cobalt monosilicide (CoSi) (space group P2_13, cubic), O at a vacancy trap on the Si sublattice; PBEsol on rescaled r²SCAN geometries (remark: not checked against measurements); log10 of the vacancies per host atom needed to trap half of the O (100 °C): -29.3; log10 of the vacancies per host atom needed to trap half of the O (400 °C): -16.5; log10 of the vacancies per host atom needed to trap half of the O (800 °C): -10.6
scandium trialuminide (Al3Sc) (space group Pm-3m, cubic), O at a vacancy trap on the Al sublattice; DFT-r2SCAN (remark: not checked against measurements); log10 of the vacancies per host atom needed to trap half of the O (100 °C): -5.6; log10 of the vacancies per host atom needed to trap half of the O (400 °C): -3.4; log10 of the vacancies per host atom needed to trap half of the O (800 °C): -2.4
ScAl (space group Pm-3m, cubic), O at a vacancy trap on the Al sublattice; r²SCAN+rVV10 on rescaled r²SCAN geometries (remark: not checked against measurements); log10 of the vacancies per host atom needed to trap half of the O (100 °C): -8.9; log10 of the vacancies per host atom needed to trap half of the O (400 °C): -5.1; log10 of the vacancies per host atom needed to trap half of the O (800 °C): -3.4
tantalum nitride (TaN) (space group P-6m2, hexagonal), O at a vacancy trap on the N sublattice; r²SCAN+rVV10 on rescaled r²SCAN geometries (remark: not checked against measurements); log10 of the vacancies per host atom needed to trap half of the O (100 °C): -82.8; log10 of the vacancies per host atom needed to trap half of the O (400 °C): -46.2; log10 of the vacancies per host atom needed to trap half of the O (800 °C): -29.3
Cu (space group Fm-3m), O trapped at a vacancy; RPBE on rescaled r²SCAN geometries (remark: not checked against measurements); log10 of the vacancies per host atom needed to trap half of the O (100 °C): -11.9; log10 of the vacancies per host atom needed to trap half of the O (400 °C): -7.2; log10 of the vacancies per host atom needed to trap half of the O (800 °C): -5.0
NbAl3 (space group I4/mmm), O trapped at a vacancy of Al, the lowest of the inequivalent Al sites; DFT-r2SCAN (remark: not checked against measurements; includes the vacancy's move to another kind of site); log10 of the vacancies per host atom needed to trap half of the O (100 °C): -9.1; log10 of the vacancies per host atom needed to trap half of the O (400 °C): -5.4; log10 of the vacancies per host atom needed to trap half of the O (800 °C): -3.7
platinum dialuminide (PtAl2) (space group Fm-3m, cubic), O at a vacancy trap on the Pt sublattice; DFT-r2SCAN (remark: not checked against measurements; a lower, broken-up form of the interstitial isn't counted); log10 of the vacancies per host atom needed to trap half of the O (100 °C): -33.4; log10 of the vacancies per host atom needed to trap half of the O (400 °C): -18.8; log10 of the vacancies per host atom needed to trap half of the O (800 °C): -12.0
HfN (space group Fm-3m), O trapped at a vacancy of Hf; r²SCAN+rVV10 on rescaled r²SCAN geometries (remark: not checked against measurements; a site further from the vacancy may bind it more); log10 of the vacancies per host atom needed to trap half of the O (100 °C): -2.3; log10 of the vacancies per host atom needed to trap half of the O (400 °C): -1.8; log10 of the vacancies per host atom needed to trap half of the O (800 °C): -1.5